Q: What does transition-state theory on rev-vdW-DF2//r2SCAN+rVV10 (no better than guessing on published processes) give for the initial uptake of methoxo(methyl)bis(methylcyclopentadienyl)hafnium after the inhibitor (dimethylamino)trimethylsilane (100 Pa; a layer with a one-molecule gap in each cell wherever it stays) on clean copper (111) versus OH-terminated amorphous SiO2 (4.1 OH/nm²) (p_precursor = 10 Pa) (remark: this method missed its lab check on sticking probabilities; first steps on ideal surfaces, not a film's selectivity; one patch of a glass that a learned potential made; the limits are for a further step that takes 1 s or no time; the reference surface relaxed to a lower form; the slab has a lower form; this approach missed its lab check on selectivity; uptake on Cu(111) may be too high; uptake on SiO2 may be too high)?
A: The lower bound on log10 of the ratio of uptake rates, Cu(111) to SiO2, at 150 °C is -2.2, the lower bound on log10 of the ratio of uptake rates, Cu(111) to SiO2, at 250 °C is -2.2, the upper limit of log10 of the uptake rate on Cu(111) over that on SiO2 at 150 °C is 6.1 and the upper limit of log10 of the uptake rate on Cu(111) over that on SiO2 at 250 °C is 4.5.